Calculations on In2CuAgS4 (C2, monoclinic) with MACE-MPA-0 (machine-learned potential) yield a mean atomic volume of 23.6 Å³ per atom.